Bi8Se7 (space group P-3m1) | r2SCAN+rVV10 | energy of formation -0.34 eV/atom
Sc3InS6 (space group R3) | HSE06 | energy of formation -1.74 eV/atom
Ni2In-type Co2Ge | r2SCAN | energy of formation 0.07 eV/atom
K2AuGa (space group R3m) | r2SCAN+rVV10 | energy of formation -0.19 eV/atom
Sc5C2Cl9 (space group P-1) | r2SCAN | energy of formation -1.98 eV/atom
YZr4N4 (space group Cm) | r2SCAN+rVV10 | energy of formation -1.79 eV/atom
Ba4Pt (space group P2/m) | r2SCAN+rVV10 | energy of formation -0.44 eV/atom
SrRh2B2 (space group Fddd) | PBEsol | energy of formation -0.56 eV/atom
SrPdZn (space group Pnma) | r2SCAN | energy of formation -0.57 eV/atom
Al2GeS (space group I-42d) | HSE06+D3 | energy of formation -0.45 eV/atom
SrCdGa3 (space group I-4m2) | r2SCAN | energy of formation -0.43 eV/atom
SrMn4O8 (space group I4/m) | r2SCAN | energy of formation -2.23 eV/atom
ordered Zr0.5Ti0.5Co2 (space group F-43m) | r2SCAN | energy of formation -0.22 eV/atom
PbTa2O6 (space group Pnma) | r2SCAN | energy of formation -2.77 eV/atom
SrMg5Pt2 (space group Immm) | r2SCAN+rVV10 | energy of formation -0.58 eV/atom
Sb4(CO4)(PO4)3 (space group Cm) | vdW-DF-cx | energy of formation -1.68 eV/atom
ThCCl (space group C2/m) | r2SCAN+D4 | energy of formation -1.48 eV/atom
Cs3(CO3)Cl (space group R-3c) | r2SCAN+rVV10 | energy of formation -1.98 eV/atom
Ca3WO6 (space group P21/c) | HSE06 | energy of formation -2.85 eV/atom; vs observed: formation enthalpy -2930.5 kJ/mol (298 K)
Cu2GeTeS2 (space group Cc) | r2SCAN | energy of formation -0.31 eV/atom
Sr2(O2)F2 (space group C2/m) | r2SCAN | energy of formation -3.15 eV/atom
Cd8Al8Sb7PTe8 (space group P1) | HSEsol | energy of formation -0.39 eV/atom
Sr15SnGe16O48 (space group I4mm) | r2SCANh | energy of formation -2.38 eV/atom
Sr10O(PO4)6 (space group P3) | r2SCAN | energy of formation -3.14 eV/atom